{"compound": "WMo2S4Te2", "space_group": "Cm", "method": "PET-OMat-S+D3(BJ) (machine-learned potential)", "mean atomic volume [Å^3/atom]": 19.7}
{"compound": "InBiO4", "space_group": "Cmmm", "method": "vdW-DF3-opt1", "mean atomic volume [Å^3/atom]": 13.6}